First-principles data

| Compound | Space group | Functional | Remark | Formation energy [eV per atom] |
|---|---|---|---|---|
| LaIn<sub>2</sub>S<sub>4</sub> | Cmmm | HSE06 | doubtful: it includes the strain energy of another functional's geometry | -1.04 |
| WMoSe<sub>2</sub>Te<sub>2</sub> | Cm | MS2 | doubtful: it includes the strain energy of another functional's geometry | -0.41 |
| RbSbS<sub>2</sub> | P-1 | r2SCAN | - | -0.88 |
| TaNb<sub>4</sub>V<sub>2</sub>N<sub>7</sub> | P-6m2 | r2SCAN+rVV10 | - | -1.37 |
| LaPtAuSi2 | P4/nmm | HSE06 | doubtful: it includes the strain energy of another functional's geometry | -1.04 |
| TaWN | P3m1 | PET-OMAD-S (machine-learned potential) | - | -0.53 |
| Mg2PdAl | P63/mmc | r2SCAN+D3(BJ)-ATM | doubtful: it includes the strain energy of another functional's geometry | -0.50 |
| Ba2CN2Br2 | C2/m | PET-OMat-S (machine-learned potential) | - | -1.55 |
| Ta<sub>6</sub>Mo<sub>3</sub>W<sub>2</sub>Co | Immm | PET-OMat-S (machine-learned potential) | - | -0.14 |
| Na<sub>3</sub>BaSr<sub>2</sub>AsSb<sub>2</sub> | Amm2 | HSE06 | - | -0.97 |
| AgAu<sub>3</sub>Cu<sub>2</sub>Ga<sub>4</sub> | Amm2 | PET-OMat-S (machine-learned potential) | - | -0.08 |
| CaMgAgAu4 | I-4m2 | rVV10 | doubtful: it includes the strain energy of another functional's geometry | -0.53 |
| Al<sub>5</sub>InSb<sub>6</sub> | P31m | PBEsol | - | -0.10 |
| BeZn<sub>2</sub>Te<sub>3</sub> | Imm2 | SevenNet-0 (machine-learned potential) | - | -0.44 |
| Ni<sub>8</sub>Au | I4/mmm | MACE-MPA-0 (machine-learned potential) | - | 0.06 |
| Zr12Al5InN6 | P-62m | r2SCAN | - | -1.23 |
| Cd<sub>4</sub>ZnHgS<sub>6</sub> | Cm | PET-OMAD-S (machine-learned potential) | - | -0.58 |
| Mg2Zr2PdPt3 | Imm2 | PBEsol | - | -0.87 |
| Hf<sub>3</sub>TiBi<sub>4</sub> | Pmmn | r2SCAN+SOC | doubtful: it includes the strain energy of another functional's geometry | -0.21 |
| Ge<sub>3</sub>Si<sub>4</sub>C<sub>3</sub> | Cm | PET-MAD-S 1.6 (machine-learned potential) | - | 0.24 |
| Ti8ZnSb2 | C2/m | HSE06 | doubtful: it includes the strain energy of another functional's geometry | -0.26 |
| La<sub>3</sub>Al<sub>3</sub>Ga | Imm2 | SG4 | - | -0.44 |
| Ca<sub>3</sub>Sb<sub>2</sub>P | P6<sub>3</sub> | PET-OMat-S (machine-learned potential) | - | -0.90 |
| Pb<sub>2</sub>CdS<sub>3</sub> | Immm | LAK | doubtful: it includes the strain energy of another functional's geometry | -0.74 |
| CaNiCu<sub>4</sub> | P-6m2 | PET-OMat-S (machine-learned potential) | - | -0.14 |
| Sr<sub>4</sub>CdCuP<sub>2</sub>As<sub>2</sub> | Cm | BEEF-vdW | doubtful: it includes the strain energy of another functional's geometry | -0.88 |
| Ba<sub>4</sub>SiGe<sub>7</sub> | R3 | HSE06 | - | -0.51 |
| Ag<sub>6</sub>Al | R-3 | r2SCAN-L | doubtful: it includes the strain energy of another functional's geometry | -0.01 |
| Y<sub>2</sub>SnS | I4<sub>1</sub>/amd | vdW-DF2 | - | -1.38 |
| Ba<sub>3</sub>Sr<sub>5</sub>S<sub>8</sub> | Amm2 | LDA | doubtful: it includes the strain energy of another functional's geometry | -2.16 |
| Ga10AlInSb8As4 | P1 | PET-OMat-S (machine-learned potential) | - | -0.18 |
| Sr<sub>4</sub>SbBr<sub>5</sub> | C2/m | optB88-vdW | doubtful: it includes the strain energy of another functional's geometry | -2.16 |